{"compound": "amorphous SiO2 with a surface OH density of 4.1 nm⁻²", "system": "band of the Si-O stretch of OH bonded to Si (mixed with the motion of the slab's own bonds; 4 modes per cell) at the reacting site before the step O-H* + SiMe2(NMe2)2 → O-SiMe(NMe2)2* + CH4, 1.5 nm² supercell", "method": "r2SCAN+rVV10", "remark": "such values missed their lab check in r2SCAN+rVV10; one small patch, and a learned potential made the glass", "intensity-weighted band centre (harmonic) [cm^-1]": 964, "harmonic frequency with H replaced by D [cm^-1]": 918}
{"compound": "clean 2×1-reconstructed Si(001) surface", "system": "band of the Si-H stretch of SiH bonded to three Si (one mode per cell) at the reacting site after the step SbH3(g) → SbH2* + H* (at the two atoms of one dimer (bare Si and bare Si)), 2.4 nm² supercell", "method": "PBEsol", "remark": "the product may have lower forms", "harmonic frequency ω [cm^-1]": 2100}